{"compound": "ordered In0.5Al0.5P", "system": "(11-20) film, about 8 Å thick ({110} on the underlying cubic axes), with As for the outermost P", "method": "PBE", "CBM depth below vacuum [eV]": 3.92}
{"compound": "In2GaAs2Sb", "space_group": "P3m1", "method": "PBEsol", "unit-cell parameter a [Å]": 4.306, "length of lattice vector c [Å]": 10.61}